When the (100) surface of Zr6B2CS3 (C2/m) (22.5 Å film) is calculated with r²SCAN+SOC, the electronic DOS in a window of about ±0.2 eV centered on the Fermi energy is 0.308 states/eV per atom.

When a (10$\bar{1}$0)-oriented hexagonal Sc$_3$RhAl$_3$Sn$_2$ surface (P$\bar{6}$2m) (film 6.0 angstroms in thickness) is calculated with r²SCAN, the E$_{vac}$ − E$_F$ is 3.9 eV.

We ran HSE on a Mg atom occupying an Ag lattice site (4-fold site) in orthorhombic Sr$_2$Ag$_3$InBi$_4$ (C222) (1 of 9 replaced) and found that its electronic DOS in a window of about ±0.4 eV centered on the Fermi energy is 0.233 states/eV per atom.

We ran r²SCAN+D3(BJ) on a Pd atom occupying a Si lattice site in orthorhombic SiSe$_2$ (1 of 16 replaced) and found that its ΔE$_{sub}$ is 2.6 eV.

We ran r²SCAN+SOC on a (111)-oriented cubic Sr$_2$Ca$_6$Ir surface (Fm$\bar{3}$m) (film 13.0 angstroms in thickness) (remark: doubtful) and found that its electronic DOS in a window of about ±0.2 eV centered on the Fermi energy is 0.844 states/eV per atom.

When orthorhombic LaIr$_2$Al$_3$ (Cmcm) is calculated with PET-OMat-S (machine-learned potential), the ΔE$_f$ is -0.8 eV atom⁻¹.

When monoclinic ordered Hg$_{0.5}$Zn$_{0.5}$S$_{0.25}$Te$_{0.75}$ (Cm) is calculated with HSE, the shortest interatomic distance d$_{min}$ is 2.368 Å.

We ran LAK on a (010)-oriented orthorhombic ordered HgSe$_{0.5}$Te$_{0.5}$ surface (Pmn2$_1$) (film 9.0 angstroms in thickness) and found that its computed electronic band gap is 0.8 eV.

When a (001)-oriented monoclinic Ba$_3$Cu$_2$Si$_4$ surface (C2/m) (film 8.7 angstroms in thickness) is calculated with r²SCAN+SOC, the electronic DOS in a window of about ±0.2 eV centered on the Fermi energy is 0.700 states/eV per atom.

When a neutral vanadium-site vacancy in trigonal Hf$_2$VN$_3$ (P$\bar{3}$m1) (supercell of 24 atoms) is calculated with MGGAC (remark: doubtful: the run may have ended in a false, metastable or unconverged electronic or spin state), the electronic DOS in a window of about ±0.4 eV centered on the Fermi energy is 0.365 states/eV per atom, the near-E$_F$ spin polarization is 11.96 %, the total spin magnetic moment of the cell is 0.466 Bohr magnetons and the largest local spin magnetic moment μ$_{spin}$ is 0.101 Bohr magnetons.

When a (10$\bar{1}$0)-oriented trigonal Fe$_2$Co$_2$PtNi surface (P$\bar{3}$m1) (film 10.5 angstroms in thickness) is calculated with HSE, the computed electronic band gap is 0.0 eV.

When the (11-20) surface of Al2PSb (R3m) (8.2 Å film) is calculated with HSEsol, the computed electronic band gap is 1.4 eV.

When a neutral Pt-site vacancy (site 2 of 5) in trigonal ordered PtS$_{0.8}$SeTe$_{0.2}$ (P3m1) (supercell of 45 atoms) is calculated with r²SCAN+D3(BJ), the mean outward NN displacement Δr around the defect is 0.165 Å and the maximum atomic displacement in the host lattice is 0.335 Å.

We ran BEEF-vdW on a Pb atom occupying a Mn lattice site in cubic MnCo$_2$Al (Fm$\bar{3}$m) (1 of 8 replaced) and found that its electronic DOS in a window of about ±0.4 eV centered on the Fermi energy is 0.716 states/eV per atom, its near-E$_F$ spin polarization is 43.66 %, its total spin magnetic moment of the cell is 29.39 Bohr magnetons and its largest local spin magnetic moment μ$_{spin}$ is 2.877 Bohr magnetons.

We ran r²SCAN on monoclinic RbTl$_3$La$_2$In$_2$O$_8$ (C2/m) (remark: doubtful) and found that its electron band mass is 0.24 m₀.

We ran r²SCAN on a neutral Cu-site vacancy in orthorhombic Pd$_5$Au$_2$Cu (Pbam) (vs. pure elements, 32 atoms/cell) and found that its E$_{form}$ is 1.3 eV.